First-principles data

- InPd<sub>2</sub> (Pnma): r2SCAN + Boltzmann transport (remark: this method missed its lab check) a-axis phonon-limited resistivity at 295 K 23.2 μΩ·cm, electron-phonon resistivity at 295 K along [010] 9.89 μΩ·cm, ρ<sub>ph</sub> along the c axis at 295 K 7.27 μΩ·cm, phonon-limited electrical resistivity at 295 K, averaged over directions 10.7 μΩ·cm